Computed values

* SnO(001) (P4/nmm) grown on Ga2AsP(112) (P-4m2) [zincblende (110)], fit 4: r2SCAN+rVV10 ideal work of separation (W_sep) 0.252 J m-2, minimum distance across the interface d_min 2.69 Å, interface dipole potential step ΔV -0.344 eV
* CaO(100) (Fm-3m) grown on In2Ge2O7(010) (C2/m): r2SCAN+rVV10 ideal work of separation (W_sep) 1.37 J m-2, minimum distance across the interface d_min 2.11 Å, interface dipole potential step ΔV -2.00 eV
* P-3m1 Ta2C(0001) on P42/nmc Nb4O5(100), fit 2: r2SCAN+rVV10 ideal work of separation (W_sep) 3.92 J m-2, minimum distance across the interface d_min 2.04 Å, work function difference (Ta2C minus Nb4O5) 0.808 eV
* Pt(111) (Fm-3m) grown on ZrNi3(10-10) (P63/mmc): r2SCAN+rVV10 ideal work of separation (W_sep) 4.69 J m-2, minimum distance across the interface d_min 2.39 Å, work function difference (Pt minus ZrNi3) 0.897 eV
* Co(0001) coating on CaMoO4(001): r2SCAN+rVV10 (remark: this method failed a lab check: a work of adhesion's change between two substrates) separation work 0.950 J m-2, adhesion energy W_ad (capped at twice the metal's surface energy) 0.955 J m-2, contact angle θ 129 degrees
* Bi2OS2(001) (P4/nmm) grown on BaO(100) (Fm-3m), fit 2: r2SCAN+rVV10 ideal work of separation (W_sep) 0.375 J m-2, minimum distance across the interface d_min 3.44 Å, interface dipole potential step ΔV 0.902 eV
* GeTe in bilayer form: r2SCAN+rVV10 work of adhesion (W_ad) 0.318 J m-2, shear stiffness K_s 71.8 GPa/nm, z_min(upper-layer nuclei) − z_max(lower-layer nuclei) 2.43 Å
* Pn-3m SiC2N4(110) on F-43m SiGe(110): r2SCAN+rVV10 ideal work of separation (W_sep) 1.04 J m-2, minimum distance across the interface d_min 1.79 Å, interface dipole potential step ΔV -0.345 eV
* HoTe(100) (Fm-3m) grown on ZnSe(110) (F-43m): r2SCAN+rVV10 (remark: this method failed a lab check: work of separation) ideal work of separation (W_sep) 0.454 J m-2
* CaI2(0001) (P-3m1) grown on BaTiO3(210) (P4mm): r2SCAN+rVV10 ideal work of separation (W_sep) 0.291 J m-2, minimum distance across the interface d_min 3.07 Å, interface dipole potential step ΔV -0.419 eV
* IrGe4(0001) (P3121) grown on Ge2Sb2Te5(0001) (P-3m1): r2SCAN+rVV10 (remark: this method failed a lab check: work of separation) ideal work of separation (W_sep) 0.938 J m-2
* R-3 NaBiO3(0001) on P42/mnm NiF2(101): r2SCAN+rVV10 ideal work of separation (W_sep) 0.423 J m-2, minimum distance across the interface d_min 2.27 Å, interface dipole potential step ΔV -0.800 eV
* ZnTe(110) (F-43m) grown on BeO2H2(001) (P212121): r2SCAN+rVV10 ideal work of separation (W_sep) 0.391 J m-2, minimum distance across the interface d_min 2.08 Å, interface dipole potential step ΔV 0.923 eV
* Au(111) (Fm-3m) grown on Bi2Te2S(0001) (R-3m): r2SCAN+rVV10 (remark: this method failed a lab check: work of separation) ideal work of separation (W_sep) 0.659 J m-2
* Fm-3m Al(111) on P4/nmm LaCuOSe(101), fit 2: r2SCAN+rVV10 (remark: this method failed a lab check: work of separation) ideal work of separation (W_sep) 0.961 J m-2
* Li(100) (Im-3m) grown on IrGe(101) (Pnma): r2SCAN+rVV10 ideal work of separation (W_sep) 2.51 J m-2, minimum distance across the interface d_min 2.38 Å, work function difference (Li minus IrGe) -1.93 eV
* ZrNi3(10-10) (P63/mmc) grown on AgLaOS(103) (P4/nmm): r2SCAN+rVV10 (remark: this method failed a lab check: work of separation) ideal work of separation (W_sep) 2.37 J m-2
* TiN(001) coating on TiC(001): r2SCAN+rVV10 separation work 1.41 J m-2, adhesion energy W_ad (capped at twice the metal's surface energy) 1.41 J m-2, contact angle θ 102 degrees, vertical distance across the interface 2.37 Å
* BaCu2Se2(101) (Pnma) grown on Bi2Se3(0001) (R-3m): r2SCAN+rVV10 ideal work of separation (W_sep) 0.363 J m-2, minimum distance across the interface d_min 2.53 Å, interface dipole potential step ΔV -0.411 eV
* Ir3Si(110) (I4/mcm) grown on Ti3AlN(110) (Pm-3m): r2SCAN+rVV10 ideal work of separation (W_sep) 6.75 J m-2, minimum distance across the interface d_min 2.38 Å, work function difference (Ir3Si minus Ti3AlN) 1.51 eV
* ZrB2(11-20) (P6/mmm) grown on BaTiO3(100) (P4mm): r2SCAN+rVV10 (remark: this method failed a lab check: work of separation) ideal work of separation (W_sep) 2.24 J m-2
* Re(0001) on LaAlO3(10−14) (rhombohedral perovskite structure): r2SCAN+rVV10 (remark: this method failed a lab check: a work of adhesion's change between two substrates) separation work 1.48 J m-2, adhesion energy W_ad (capped at twice the metal's surface energy) 1.48 J m-2, contact angle θ 123 degrees
* TaSi2(0001) (P6422) grown on Be(0001) (P63/mmc): r2SCAN+rVV10 ideal work of separation (W_sep) 3.14 J m-2, minimum distance across the interface d_min 2.25 Å, work function difference (TaSi2 minus Be) -1.15 eV
* CoGa3(001) (P42/mnm) grown on Fe(100) (Im-3m), fit 2: r2SCAN+rVV10 ideal work of separation (W_sep) 3.88 J m-2, minimum distance across the interface d_min 2.39 Å, work function difference (CoGa3 minus Fe) 0.724 eV